[LDA] WNbSe3Te in P3m1, Sb-on-Te substitution (Sb_Te) (site 2 of 2), 1/6 substitution: density of states N(E) averaged over approximately E_F ± 0.4 eV = 0.554 states/eV per atom
[r2SCAN] Ga5ZnAg6(010) slab in C2/m, 13.1-Å-thick slab: average distance from each atom to its closest neighbor = 2.743 Å, vertical distance between the film's topmost and bottommost nuclei = 11.69 Å, minimum distance between any two atoms = 2.653 Å
[HSE06] Cu2RhBa in R3m, neutral Rh-on-Cu antisite (Rh_Cu) (site 2 of 2), pure-element reservoirs, 32-atom supercell (remark: doubtful: it includes the strain energy of another functional's geometry): formation energy = -0.2 eV
[PBEsol+DMFT] Ca4Mg2Co3Rh in C2: largest long-lived d-shell local moment in the paramagnetic state = 0.923 μ_B, highest instantaneous on-site magnetic moment of the d electrons = 1.497 μ_B, quasiparticle mass enhancement = 2.245
[PET-OMat-S (machine-learned potential)] Zr5FePt2 in Pbam: lowest optical phonon frequency at Γ (imaginary shown as negative) = 38.52 cm⁻¹
[DD-RSH-CAM] strontium zirconium oxide in Pnma, Mo-on-Zr substitution (Mo_Zr), 12.5% Mo-doped (remark: doubtful): calculated maximum bandgap in the neighbourhood of the Fermi energy = 3.332 eV
[WC] A15 Nb3Si in Pm-3n: density of states N(E) averaged over approximately E_F ± 0.4 eV = 1.107 states/eV per atom
[mTASK] zinc-blende beryllium monosulfide, Sn-on-S substitution (Sn_S), 1/16 substitution: total spin magnetic moment of the cell = 2 μ_B, largest atomic spin magnetic moment = 0.707 μ_B
[MS0] Ga6CaBaSiGe in Amm2: calculated band gap = 0.0 eV
[PBEsol] In5NAs3Sb in R3m, Te-on-Sb substitution (Te_Sb), 1/4 substitution: substitution energy = -0.4 eV
[r2SCAN] BaSrCu in P1, Au substituting for Cu (site 2 of 2), 1 in 12: calculated energy separation between the highest filled and lowest empty states = 0.000 eV
[PBEsol] B20 MnSi in P213: density of states N(E) averaged over approximately E_F ± 0.4 eV = 0.763 states/eV per atom, DOS spin polarization near E_F = -20.92 %, largest atomic spin magnetic moment = 0.940 μ_B; vs experiment: ordered moment = 0.4 μB (B20, for Mn, approximate, helical ordered state)
[HSE12] thortveitite-type manganese(II) diarsenate(110) slab, 15.7-Å-thick slab (remark: not the ground state): largest atomic spin magnetic moment = 4.642 μ_B
[PBEsol] Ga6ZnCa2(110) slab in C2/m, 15.1-Å-thick slab: density of states N(E) averaged over approximately E_F ± 0.2 eV = 0.369 states/eV per atom
[HISS] Y2ScGa6 in P6/mmm, (10-10) surface, 19.0 Å film (remark: doubtful: it includes the strain energy of another functional's geometry): surface energy per unit area = 1.2 J/m²
[HSE06] Ca2PtZn3Ga4 in P-4m2, neutral Pt-on-Ga antisite (site 2 of 3), 30-atom cell, from the pure elements (remark: doubtful: it includes the strain energy of another functional's geometry): formation energy = -1.2 eV
[r2SCAN] lanthanum vanadium trioxide, thin (100)-oriented layer, about 8 Å thick, with sulfur in place of the outermost oxygen: ionisation energy = 5.6 eV
[PBEsol] SnAuPd2Cu4 in Amm2: E_form = -0.2 eV/atom
[r2SCAN] Al3CuIr2Hf3 in P31m: a-axis length = 7.193 Å, lattice parameter c = 3.337 Å
[HSE06] AlTi4N3 in P63/mmc, Ni-on-Ti substitution (Ni_Ti) (6-fold site), 12.5% Ni-doped: calculated energy separation between the highest filled and lowest empty states = 0.000 eV
[r2SCAN] Ti3Si in Cmcm, Ge-on-Si substitution (Ge_Si), 1/8 substitution (remark: doubtful: the cells may differ in a second way, such as a distortion that only some of them made, so their differences needn't come from the stated change): a-axis length = 6.040 Å, b = 9.153 Å, lattice parameter c = 4.508 Å, mean dopant-site bond length (CN = 12) = 2.824 Å, relative variation of the volume per atom = 0.817 %
[PBEsol] NaCl-type tin(II) selenide, neutral vacancy on the Sn sublattice (V_Sn), in the tin-rich limit, using a cell of 32 atoms (remark: doubtful): formation energy = 1.2 eV
[HSE06] Al3RhIr2Zr3(10-10) slab in P-62m, 12.2-Å-thick slab (remark: doubtful: it includes the strain energy of another functional's geometry): surface energy per unit area = 2.2 J/m²
[r²SCAN+rVV10] RuLiRbF6(11-20) slab in P312, 7.9-Å-thick slab: ionisation energy = 6.1 eV
[MACE-MPA-0+D3(BJ) (machine-learned potential)] ZnSn3O4 in Amm2, Ga-on-Zn substitution (Ga_Zn) (site 1 of 2), 1/4 substitution: substitution energy = -0.4 eV
[r²SCAN+SOC] CdMg2Se3(010) slab in Cc, 19.0-Å-thick slab (remark: doubtful: it includes the strain energy of another functional's geometry): surface energy per unit area = 0.5 J/m²
[r²SCAN-L] AuPd2La in Pmma, Hf-on-La substitution (Hf_La), 1/8 substitution: density of states N(E) averaged over approximately E_F ± 0.4 eV = 0.410 states/eV per atom
[HSE06] alpha-PbO2-type tin(IV) oxide(110) slab in Pbcn, 11.0-Å-thick slab: average distance from each atom to its closest neighbor = 2.008 Å, vertical distance between the film's topmost and bottommost nuclei = 9.706 Å, minimum distance between any two atoms = 1.940 Å
[SevenNet-l3i5 (machine-learned potential)] Al2MgB6 in P6/mmm: lowest optical phonon frequency at Γ (imaginary shown as negative) = -97.63 cm⁻¹
[HSE06] GaKSe2 in C2/c, As-on-Se substitution (As_Se), 1/16 substitution: a-axis length = 8.561 Å, b = 10.94 Å, lattice parameter c = 6.307 Å, mean dopant-site bond length (CN = 2) = 2.456 Å, relative variation of the volume per atom = 0.674 %
[HSE06] Ir3NiZr2 in R-3m (remark: doubtful: it includes the strain energy of another functional's geometry): enthalpy of mixing ΔH_mix from the Fd-3m end members ZrNi2 and ZrIr2 = -91.07 meV/atom
[SevenNet-l3i5 (machine-learned potential)] VNbZrCaO8 in I-4m2: atomic volume = 14 Å³ per atom